Calculated properties

When Sn substituting for Te in Cu2ZnGeTe4 (space group I-42m) (1 in 16) is calculated with HSE06 hybrid DFT, the calculated gap between filled and empty levels is 0.000 eV. When a Cu-for-Hf substitution in rock-salt HfN (space group Fm-3m, no. 225) (1 in 27) is calculated with PET-OMAD-S (machine-learned potential), the substitution energy is 3.72 eV. We ran rVV10 on a neutral vanadium-on-Au antisite defect in V3Au2 (space group I4/mmm, no. 139) (25-atom cell, Au-rich) and found that its formation energy is 0.84 eV. When FeCoSn4(100) surface (space group I422, no. 97) (9.5 Å film) is calculated with HSE06 hybrid DFT (remark: doubtful: it includes the strain energy of another functional's geometry), the surface energy is 0.82 J/m2. We ran GAM on VZn2CdGa3 (space group C2/m) and found that its calculated band gap is 0.00 eV. When the neutral H interstitial in Ta3TiC3Si (space group Cm, no. 8) (24-atom cell) is calculated with HSE06 hybrid DFT, the density of states within about 0.4 eV of the Fermi level is 0.251 states/eV per atom. We ran HSE06 hybrid DFT on a Pb-for-P substitution (site 5 of 7) in Ag3P11 (space group Cm, no. 8) (1 in 22) and found that its substitution energy is 1.28 eV. We ran DFT (PBEsol) on a neutral In-on-Sb antisite defect (site 4 of 5) in In7P2Sb5 (space group Cm, no. 8) (42-atom cell) (remark: doubtful) and found that its net spin moment of the cell is 0.356 μB and its largest spin moment on one atom is 0.040 μB. We ran r2SCAN meta-GGA on a Cr-for-Ge substitution (6-fold site) in post-titanite CaGe2O5 (1 in 8) and found that its substitution energy is -0.87 eV. When LiTl (space group Pm-3m) is calculated with HISS, the calculated band gap is 0.00 eV. When a Sn-for-P substitution (site 2 of 2) in Al3P2As (space group P2_1, no. 4) (1 in 16) is calculated with SOGGA11 (remark: doubtful: it includes the strain energy of another functional's geometry), the substitution energy is 2.69 eV. When CuFeSb (space group P4/nmm, no. 129) is calculated with PET-OMat-S (machine-learned potential), the lowest optical phonon at the zone centre (negative if imaginary) is 84.18 cm⁻¹. We ran optB88-vdW on a Bi-for-vanadium substitution in VCo3 (space group Pm-3m, no. 221) (1 in 8) (remark: doubtful: it includes the strain energy of another functional's geometry) and found that its substitution energy is 3.05 eV. We ran r2SCAN meta-GGA on a neutral Nb vacancy (site 2 of 2) in YLuNb2O8 (space group P2) (24-atom cell) (remark: doubtful) and found that its largest spin moment on one atom is 0.964 μB. When a Ta-for-Ca substitution (next to 6 Ge) in CaInGe (space group P6_3/mmc, no. 194) (25% Ta) is calculated with DFT-LDA (remark: doubtful: it relaxed to a cell whose proportions differ from the given one's by over 8%), the density of states within about 0.4 eV of the Fermi level is 0.499 states/eV per atom. We ran r2SCAN+rVV10 on KNaTeBr6(11-20) surface (space group P312, no. 149) (14.7 Å film) and found that its electron affinity is 4.87 eV. We ran r2SCAN meta-GGA on a F-for-B substitution in Co2B (space group I4/mcm, no. 140) (1 in 8) and found that its lattice constant a is 5.019 Å, its lattice constant c is 4.235 Å, its mean distance from the doped site to its 10 nearest neighbours is 2.253 Å and its change in volume per atom is 3.404 %. When a P-for-S substitution in CsGdS2 (space group P6_3/mmc, no. 194) (1 in 16) is calculated with DFT (PBEsol), the net spin moment of the cell is 55 μB and the largest spin moment on one atom is 6.928 μB. We ran r2SCAN-L on Ti10Si7 (space group P-31m) and found that its density of states within about 0.4 eV of the Fermi level is 0.724 states/eV per atom. We ran r2SCAN meta-GGA on Zr6Zn5In(001) surface (space group Immm, no. 71) (19.6 Å film) and found that its work function is 3.96 eV. When a Se-for-Al substitution in chalcopyrite CuAlS2 (space group I-42d, no. 122) (1 in 8) is calculated with DFT (PBEsol) (remark: doubtful), the substitution energy is 4.41 eV. When Zr2Ir2NiCuAl2 (space group P-4m2, no. 115) is calculated with DFT (PBEsol), the density of states within about 0.4 eV of the Fermi level is 0.632 states/eV per atom. When a Sc-for-Cr substitution in MgCrO3 (space group R-3, no. 148) (1 in 8) is calculated with r2SCAN+rVV10 (remark: doubtful: it includes the strain energy of another functional's geometry), the substitution energy is -3.04 eV. When a sheet of TaWS3Se (space group Pm) (1 layer) is calculated with DFT-LDA (remark: doubtful: it includes the strain energy of another functional's geometry), the formation energy is -0.98 eV/atom.